Simulation summary

With r2SCAN on r2SCAN+rVV10 geometries, we obtain for a freestanding ZrO₂ membrane with (201) faces and 8 cation layers, derived from the antipolar orthorhombic Pbca polymorph (planes indexed using lattice constants 10.1, 5.3, 5.1 Å, after adsorption of 6 H₂O on each face of the 75 Å² cell) (remark: not checked against measurements; some molecules are loosely bound and turn easily; sensitive to the arrangement of H) an absolute electrostatic potential energy difference between the vacuum regions on either side of the slab of 0.00 eV.